Simulation summary

compound	system	method	remark	result
amorphous In-Zn oxide (In:Zn = 1:2)	In atom (bonded to 6 O at 2.13 to 2.23 Å), defect-free, quenched sample 7	r2SCAN with semicore states	such values missed their lab check, which had only other elements; a learned potential made the glass	indium-115 quadrupolar coupling C_Q 82 MHz
amorphous ternary oxide containing indium and zinc in a mole ratio of 1 to 3	In atom (with a share of the trapped electrons; neighbours O at 2.14, 2.15, 2.26 and 2.42 Å; nearest metal In at 2.84 Å; 2.02 Å from the defect) at an O vacancy holding one H (charge -1; as H on metal; the missing O was bonded to 3 In and 1 Zn; nearest metals In at 1.6 Å, In at 2.0 Å, Zn at 2.3 Å, In at 2.7 Å and In at 3.6 Å)	r2SCAN meta-GGA	such values missed their lab check, which had only other elements; a learned potential made the glass; it may ionize in a larger cell; metals trap two of the electrons, and in HSE06 such forms are almost never as stable as charge +1; the sign means little, as η is near 1	indium-115 quadrupolar coupling C_Q 221 MHz; EFG asymmetry parameter η 0.93